Within DFT (PBEsol), LiFe₆Si₃Ge (R3m) is found to have a density of 6.412 g/cm³, a mean distance to the nearest neighbour of 2.386 Å, a lattice constant a of 4.872 Å, a lattice constant c of 18.86 Å, a mean distance from Ge to its 6 nearest neighbours of 2.421 Å and a mean distance from Si to its 6 nearest neighbours of 2.416 Å. ScGaO3 (R-3) was studied in DFT (PBEsol), where its density equals 5.098 g/cm³, its mean distance to the nearest neighbour equals 1.968 Å, its lattice constant a equals 5.157 Å, its lattice constant c equals 13.80 Å and its mean distance from Ga to its 6 nearest neighbours equals 2.015 Å. Pd3BiSbSe2 (C2/m) was studied in DFT (PBE), where its density equals 8.731 g/cm³, its mean distance to the nearest neighbour equals 2.577 Å, its lattice constant a equals 11.97 Å, its lattice constant b equals 8.464 Å, its lattice constant c equals 8.422 Å and its β of the conventional cell equals 133.9 °. Hf2TiSi3C6 (P31m) was studied in DFT (PBE), where its density equals 6.092 g/cm³, its mean distance to the nearest neighbour equals 1.946 Å, its lattice constant a equals 5.770 Å, its lattice constant c equals 5.305 Å, its mean distance from Hf to its 4 nearest neighbours equals 2.132 Å and its mean distance from Ti to its 4 nearest neighbours equals 2.007 Å. In₃Ga₂AlP₆ (Pm) was studied in DFT (PBE), where its density equals 4.102 g/cm³, its mean distance to the nearest neighbour equals 2.445 Å, its lattice constant a equals 7.030 Å, its lattice constant b equals 4.044 Å, its lattice constant c equals 9.921 Å and its β of the conventional cell equals 90.35 °. CoAu (P4/mmm) was studied in DFT (PBEsol), where its density equals 15.37 g/cm³, its mean distance to the nearest neighbour equals 2.679 Å, its mean distance from Au to its 12 nearest neighbours equals 2.695 Å and its mean distance from Co to its 12 nearest neighbours equals 2.695 Å. Within DFT (PBE), InGa₃O₆ (R3) is found to have a density of 6.469 g/cm³, a mean distance to the nearest neighbour of 1.975 Å, a lattice constant a of 5.189 Å, a lattice constant c of 13.87 Å and a mean distance from Ga to its 6 nearest neighbours of 2.041 Å. Ca₄Mg₃PbGe₄ (P-43m) was studied in DFT (PBE), where its density equals 3.711 g/cm³, its mean distance to the nearest neighbour equals 2.955 Å, its lattice constant a equals 6.890 Å, its mean distance from Mg to its 4 nearest neighbours equals 2.956 Å and its mean distance from Pb to its 4 nearest neighbours equals 3.071 Å. AlInS3 (R3c) was studied in DFT (PBEsol), where its density equals 4.106 g/cm³, its mean distance to the nearest neighbour equals 2.420 Å, its lattice constant a equals 6.298 Å, its lattice constant c equals 16.81 Å, its mean distance from Al to its 6 nearest neighbours equals 2.436 Å and its mean distance from In to its 6 nearest neighbours equals 2.607 Å. Within DFT (PBEsol), Sc2InGaN4 (Pmm2) is found to have a density of 6.147 g/cm³, a mean distance to the nearest neighbour of 2.192 Å, a lattice constant a of 3.174 Å, a lattice constant b of 4.504 Å, a lattice constant c of 6.246 Å and a mean distance from In to its 6 nearest neighbours of 2.264 Å. BaSrOI₂ (Ima2) was studied in DFT (PBE), where its density equals 4.642 g/cm³, its mean distance to the nearest neighbour equals 2.871 Å, its lattice constant a equals 6.750 Å, its lattice constant b equals 7.725 Å, its lattice constant c equals 13.58 Å and its mean distance from Sr to its 2 nearest neighbours equals 2.392 Å. Within DFT (PBE), Al₃GaSb₂As₂ (Fmm2) is found to have a density of 4.216 g/cm³, a mean distance to the nearest neighbour of 2.558 Å, a lattice constant a of 8.454 Å, a lattice constant b of 8.463 Å, a lattice constant c of 11.98 Å and a mean distance from Al to its 4 nearest neighbours of 2.591 Å.